A (110) film of LaAlGe (about 8 Å thick, with In for the outermost Al) was studied in vdW-DF-cx, where its density of states within about 0.2 eV of the Fermi level equals 0.501 states/eV per atom.